First-principles data

The (010) surface of La2NiTiO6 [P21/c] (8.3 Å film) was studied in MACE-MPA-0+D3(BJ) (machine-learned potential), where its E_surf equals 1.4 J/m^2. Within LDA, the neutral point defect Hg_i in HgAgF6 [P-1] (32 atoms/cell) (remark: doubtful: the average over energy may be far from the value at the Fermi level itself, and can even change the other way) is found to have a mean density of states in a window of roughly ±0.4 eV centred on EF of 0.266 states/eV per atom. The (11-20) surface of Ni3GeSi [P-6m2] (9.5 Å film) was studied in r2SCAN+rVV10, where its E_surf equals 2.0 J/m^2. The point defect Si_C in Y2CS [P6_3/mmc] (1 out of 8) was studied in GAM (remark: doubtful: it includes the strain energy of another functional's geometry), where its substitution energy equals 0.2 eV. Within r²SCAN, Zn2HgCd3Te6 [P3m1] is found to have a lattice parameter along the a axis of 4.528 Å and a lattice constant c of 22.31 Å. Within HSE, PdPtMg3 (010) [Cmcm] (d_slab = 15.9 Å) is found to have a mean density of states in a window of roughly ±0.2 eV centred on EF of 0.297 states/eV per atom. Within PET-MAD-S 1.6 (machine-learned potential), the neutral point defect La_Sr in LaCa3Sr2Te6 [C2/m] (36-atom supercell, referenced to the pure elements) is found to have a defect formation energy of 0.9 eV. The point defect S_Br in Ba2CN2Br2 [C2/m] (1 out of 8) was studied in HSE, where its lattice parameter along the a axis equals 10.31 Å, its lattice parameter b equals 4.649 Å, its lattice constant c equals 7.893 Å, its average distance from the impurity site to the 14 nearest atoms equals 3.720 Å and its volume change per atom equals -0.434 %.